Calculated properties

| Formula | Space group | System | Functional | Remark | Result |
|---|---|---|---|---|---|
| SnGe | No. 119 | ε_[110] = +1%, uniaxial | PET-MAD-S 1.6 (machine-learned potential) | - | strain energy per atom 0.648 meV atom⁻¹; axial stress under uniaxial loading (tensile positive) 0.906 GPa |
| TaAg3 | No. 221 | ε_[111] = -3%, uniaxial | AM05 | doubtful | strain energy per atom 7.668 meV atom⁻¹ |
| Ge5Si7 | No. 156 | ε_[1-100] = +1%, uniaxial | Tersoff (force field) | - | strain energy per atom 0.941 meV atom⁻¹; axial stress under uniaxial loading (tensile positive) 1.435 GPa |
| BN | Fmm2 | +1.2% uniaxial strain along [100] | LDA (VWN) | doubtful: it includes the strain energy of another functional's geometry | strain energy per atom 8.194 meV atom⁻¹ |
| MgZnSn2O6 | No. 146 | -1.2% (0001) biaxial strain | GGA-PBEsol | - | strain energy per atom 4.117 meV atom⁻¹; avg. in-plane stress (+ = tension) -4.466 GPa |
| Tl2CrMnCl6 | No. 123 | ε_[100] = -3%, uniaxial | PET-OMat-S (machine-learned potential) | - | strain energy per atom 3.342 meV atom⁻¹; axial stress under uniaxial loading (tensile positive) -1.473 GPa |
| LiNbO3 | No. 12 | ε_[100] = +1.6%, uniaxial | MACE-MPA-0 (machine-learned potential) | - | strain energy per atom 1.262 meV atom⁻¹; axial stress under uniaxial loading (tensile positive) 2.065 GPa |
| α-MgSO4 | - | [010], [100] shear strain component = +1.8% | GGA-PBE | - | strain energy per atom 0.495 meV atom⁻¹; shearing stress 0.760 GPa |
| NaAgO2 | No. 12 | [010], [100] shear strain component = +1.5% | PET-OMat-S (machine-learned potential) | - | strain energy per atom 0.122 meV atom⁻¹; shearing stress 0.187 GPa |
| alpha-Si3N4 | - | [0001], [1-100] shear strain component = +3.6% | GFN1-xTB (tight binding) | - | strain energy per atom 3.797 meV atom⁻¹; shearing stress 2.957 GPa |
| VTiNbO6 | No. 8 | -3% (001) biaxial strain | MACE-MPA-0 (machine-learned potential) | - | strain energy per atom 14.79 meV atom⁻¹; avg. in-plane stress (+ = tension) -6.262 GPa |
| In3PSb2 | No. 44 | ε_[100] = +1.5%, uniaxial | revPBE | - | strain energy per atom 1.118 meV atom⁻¹; axial stress under uniaxial loading (tensile positive) 0.858 GPa |
| NbWO4 | No. 65 | -1.2% (001) biaxial strain | PET-MAD-S 1.6 (machine-learned potential) | - | strain energy per atom 5.974 meV atom⁻¹; avg. in-plane stress (+ = tension) -6.873 GPa |
| HfZrTi2O8 | No. 12 | ε_[001] = -0.75%, uniaxial | GGA-PBE | - | strain energy per atom 0.319 meV atom⁻¹; axial stress under uniaxial loading (tensile positive) -1.073 GPa |
| w-AlN | - | +1% (0001) biaxial strain | MEAM (force field) | - | strain energy per atom 2.251 meV atom⁻¹; avg. in-plane stress (+ = tension) 3.377 GPa |
| Hg4Zn4S5Se3 | No. 8 | +3% [100] uniaxial strain, lateral dimensions fixed | GGA-PBEsol | - | strain energy per atom 6.285 meV atom⁻¹; axial stress under uniaxial loading (tensile positive) 2.941 GPa |